DFT results

Within r2SCAN, a Ge-for-P substitution in tetragonal ordered GaP0.25As0.75 (P-4m2, No. 115) (on 1 of 4 sublattice sites) is found to have a lattice constant a of 3.969 Å, a lattice constant c of 11.31 Å, a mean distance from the doped site to its 4 nearest neighbours of 2.425 Å and a change in volume per atom of 0.818 %.
NbMo2CrN4 (P3m1) was studied in r2SCAN, where its lattice constant a equals 2.822 Å and its lattice constant c equals 11.24 Å.